Q: What does DFT (PBEsol) give for BaSn5 in P6/mmm?
A: The volume is 29 Å³ per atom.

In the lab, NbC (Fm-3m) shows a formation enthalpy of -33.6 kcal/mol (NaCl type, 298 K).
Task: estimate the hybrid DFT (HSE06) result for rock-salt columbium carbide.
Answer: formation energy -0.7 eV per atom